Calculated properties

Crystal & Case & Theory & Remark & Reaction energy ΔE for taking up the ligand [eV] \\
\hline
bare (010) face of beta-phase Ga$_2$O$_3$ & reaction GaCl3* + DME(g) → GaCl3(DME)* (DME = 1,2-dimethoxyethane) at a top Ga atom (originally bonded to 3 O), 1.37 nm^2 surface supercell & r2SCAN+rVV10 & not checked against measurements; a state may be metastable; the surface is metastable, as it has a lower form & -1.12 \\
ZnF$_2$(101) & reaction Zn* + F* + HCl(g) → ZnCl* + HF(g) at a top Zn atom (originally bonded to 5 F), 1.32 nm^2 surface supercell & r2SCAN+rVV10 & not checked against measurements & -0.40 \\
chlorinated m-HfO$_2$($\bar{1}$11) with 9.2 Cl/nm² & reaction Hf(OiPr)2* + Cl* + iPrOH(g) → Hf(OiPr)3* + HCl(g) at a top Hf atom (originally bonded to 4 O and 3 Cl), 1.31 nm^2 surface supercell & ωB97M-V//r2SCAN+rVV10 & not checked against measurements; includes the strain of a crowded layer; may include a rearrangement of the surface & -0.15 \\
pristine (101) facet of anatase TiO$_2$ & reaction Ti* + Hdmae(g) → Ti(dmae)* + H* (on O) (dmae = 2-dimethylaminoethoxide) at a top Ti atom (originally bonded to 5 O), 1.55 nm^2 surface supercell & HSE06-D3(BJ)//r2SCAN+rVV10 & not checked against measurements & -2.02 \\
(110) face of alpha-PdCl$_2$ & reaction PdI* + Cl* + HI(g) → PdI2* + HCl(g) at a top Pd atom (originally bonded to 4 Cl), 1.55 nm^2 surface supercell & HSE06-D3(BJ)//r2SCAN+rVV10 & not checked against measurements & -0.83 \\
CrF3(01-12) at its fivefold site & reaction CrCl* + F* + HCl(g) → CrCl2* + HF(g) at a top Cr atom (originally bonded to 5 F), 1.27 nm² cell & rev-vdW-DF2//r2SCAN+rVV10 & not checked against measurements; a state may be metastable; its electronic state is in doubt & 0.13 \\
(111) crystal plane of beta-phase PbF$_2$, as a surface & reaction PbI* + F* + HI(g) → PbI2* + HF(g) at a top Pb atom (originally bonded to 7 F), 1.35 nm^2 surface supercell & HSE06-D3(BJ)//r2SCAN+rVV10 & not checked against measurements; may include a rearrangement of the surface & -0.84 \\
bare monoclinic ZrO2(-111) & reaction Zr(CF3COO)2* + CF3COOH(g) → Zr(CF3COO)3* + H* (on O) at a top Zr atom (originally bonded to 6 O), 1.33 nm² cell & r2SCAN+rVV10 & not checked against measurements; a state may be metastable & -2.03 \\
bare bixbyite Sc2O3(111) & reaction Sc* + CH3OH(g) → Sc(OCH3)* + H* (on O) at a top Sc atom (originally bonded to 5 O), 1.67 nm² cell & HSE06-D3(BJ)//r2SCAN+rVV10 & not checked against measurements & -1.88 \\
(10$\bar{1}$4) NiCl$_2$ with one additional NiCl$_2$ unit & reaction Ni* + en(g) → Ni(en)* (en = ethylenediamine) at the added Ni atom (originally bonded to 4 Cl), 1.44 nm^2 surface supercell & RPBE//r2SCAN+rVV10 & not checked against measurements; its electronic state is in doubt & -1.62 \\
amorphous ZrF4 & reaction ZrBr3* + F* + HBr(g) → ZrBr4* + HF(g) at a top Zr atom (originally bonded to 6 F), 1.39 nm² cell & RPBE//r2SCAN+rVV10 & not checked against measurements; a state may be metastable; one site of one small amorphous model & 1.72 \\
LaCl3(10-10) & reaction La(HCOO)* + Cl* + HCOOH(g) → La(HCOO)2* + HCl(g) at a top La atom (originally bonded to 8 Cl), 1.96 nm² cell & r2SCAN+rVV10 & not checked against measurements & -0.08 \\
HfF$_4$(100) & reaction Hf(tfac)2* + F* + Htfac(g) → Hf(tfac)3* + HF(g) (tfac = trifluoroacetylacetonate) at a top Hf atom (originally bonded to 6 F), 1.52 nm^2 surface supercell & r2SCAN+rVV10 & not checked against measurements; a state may be metastable; crowded by its periodic images & -0.08 \\
ScF$_3$(100) at its fivefold site & reaction Sc* + CH3CN(g) → Sc(CH3CN)* at a top Sc atom (originally bonded to 5 F), 1.62 nm^2 surface supercell & ωB97M-V//r2SCAN+rVV10 & not checked against measurements; includes a rearrangement of the surface & -1.57 \\
MgCl$_2$(10$\bar{1}$4) & reaction Mg(CH3COO)* + Cl* + CH3COOH(g) → Mg(CH3COO)2* + HCl(g) at a top Mg atom (originally bonded to 5 Cl), 1.56 nm^2 surface supercell & RPBE//r2SCAN+rVV10 & not checked against measurements & 0.35 \\
amorphous SiO2 with 1.4 free OH per nm² & reaction Si(HCOO)2* + HCOOH(g) → Si(HCOO)3* + H* (on O) at a top Si atom (originally bonded to 4 O), 1.45 nm² cell & r2SCAN+rVV10 & not checked against measurements; a state is an ion pair, not a neutral adsorbed molecule; a state may be metastable; another Si also takes a fifth neighbour, which the equation doesn't show; one patch of a glass that a learned potential made; the site is in a strained three-membered ring; the surface is metastable, as it has a lower form & -0.52 \\
GaF$_3$(01$\bar{1}$2) at its fivefold site & reaction Ga(dmae)* + F* + Hdmae(g) → Ga(dmae)2* + HF(g) (dmae = 2-dimethylaminoethoxide) at a top Ga atom (originally bonded to 5 F), 2.01 nm^2 surface supercell & HSE06-D3(BJ)//r2SCAN+rVV10 & not checked against measurements; a state may be metastable & -0.89 \\
SnF$_4$(001) & reaction Sn(CF3COO)* + F* + CF3COOH(g) → Sn(CF3COO)2* + HF(g) at a top Sn atom (originally bonded to 6 F), 1.65 nm^2 surface supercell & HSE06-D3(BJ)//r2SCAN+rVV10 & not checked against measurements; a state may be metastable & 0.59 \\
(10$\bar{1}$4) CoCl$_2$ with one additional CoCl$_2$ unit & reaction Co* + Cl* + C2H6(g) → Co(C2H5)* + HCl(g) at the added Co atom (originally bonded to 4 Cl), 1.49 nm^2 surface supercell & HSE06-D3(BJ)//r2SCAN+rVV10 & not checked against measurements; another spin state is close in energy & 2.43 \\
sixfold-coordinated site on the α-AlF$_3$ (01$\bar{1}$2) surface & reaction Al* + en(g) → Al(en)* (en = ethylenediamine) at a top Al atom (originally bonded to 6 F), 1.92 nm^2 surface supercell & r2SCAN+rVV10 & not checked against measurements & -4.00 \\
δ-ZnCl$_2$ cut to expose its (100) plane & reaction Zn* + PEt3(g) → Zn(PEt3)* at a top Zn atom (originally bonded to 4 Cl), 1.82 nm^2 surface supercell & HSE06-D3(BJ)//r2SCAN+rVV10 & not checked against measurements & -1.35 \\
amorphous HfOF2 & reaction Hf* + NH3(g) → Hf(NH3)* at a top Hf atom (originally bonded to 6 F), 1.39 nm² cell & r2SCAN+rVV10 & not checked against measurements; a state may be metastable; one site of one small amorphous model & -1.43 \\
β-Si$_3$N$_4$(0001) surface terminated with 6.0 F and 6.0 NH per nm² & reaction Si* + F* + C2H6(g) → Si(C2H5)* + HF(g) at a top Si atom (originally bonded to 3 N and 1 F), 1.50 nm^2 surface supercell & r2SCAN+rVV10 & not checked against measurements & 1.77 \\
fluorinated bixbyite Y2O3(111), with 3.1 F per nm² & reaction Y(HCOO)* + F* + HCOOH(g) → Y(HCOO)2* + HF(g) at a top Y atom (originally bonded to 3 O and 3 F), 1.94 nm² cell & RPBE//r2SCAN+rVV10 & not checked against measurements; a state may be metastable & 0.56 \\